First-principles data

Q: What does r²SCAN give for the (100) surface plane of orthorhombic YCuO3 (Pnma) (2 O termination above Y)?
A: The tensile surface stress averaged over directions is -0.4 N/m.

Task: estimate the r²SCAN result for the (010) surface plane of orthorhombic Zr4AlC2 (Cmcm) (a half-occupied layer of Zr termination above Zr).
Answer: surface energy 2.33 J/m²